Calculated properties

W2MoCrN4 (tungsten molybdenum chromium nitride) (space group Cm, #8), (010) face, 7.1 Å thick | PBEsol | magnetization M: 0.1 Bohr magnetons per atom
GeSb2SeTe3, free-standing 2D crystal | PBE (remark: doubtful) | E_vac − E_VBM: 4.9 eV
zinc-blende SiGe | PBE | average volume per atom: 22 Å³ per atom
SrAu2As2 (strontium gold arsenide) (space group P4/nmm, #129), (100) face, 4.5 Å thick | revPBE+D3(BJ) | calculated electronic band gap: 0.0 eV